formula, method, remark, result
amorphous aluminum hafnium silicon oxide (Al0.61Hf0.34Si0.05O1.695), r2SCAN with HSE06's shift, a learned potential made the glass, computed E_g (Tauc) 6.05 eV; refractive index n at λ = 633 nm 1.831
"amorphous Se-Sb-Ge (16 at.% Sb and 9 at.% Ge, balance Se)", r2SCAN+rVV10, a learned potential made the glass, mass density ρ_m 4.657 g/cc; Young's modulus 16.2 GPa; mean coordination 2.39; mean bond distance 2.489 Å; formation energy E_f -0.0915 eV atom⁻¹
"Fe-B-C glass (22 at.% B and 7 at.% C, balance Fe)", r2SCAN, a learned potential made the glass, mass density ρ_m 7.165 g/cc; mean coordination 11.7; mean bond distance 2.415 Å; formation energy E_f 0.0698 eV atom⁻¹
amorphous Ge40Si17Se38.3S4.7, r2SCAN+D3, a learned potential made the glass, energy of formation -0.117 eV atom⁻¹